Computed values

LiNaB2C2 (space group P-6m2, No. 187), +3% uniaxial strain along [0001]
functional: CHGNet 0.3.0 (machine-learned potential)
energy relative to the unstrained structure: 2.817 meV per atom
uniaxial stress (tension positive): 3.814 GPa